DFT results

| compound | symmetry | system | functional | theoretical VBM–CBM gap [eV] | experiment |
|---|---|---|---|---|---|
| LaGa2 | Imma | - | optB88-vdW | 0.00 | LaGa2 (P6/mmm): band gap = 0 eV (a metal, no gap) |
| ordered Ti0.5Hf0.5Si0.5Ge0.5 | Pmmm | on the lattice of TiNbSiGe | DFT-PBEsol | 0.00 | - |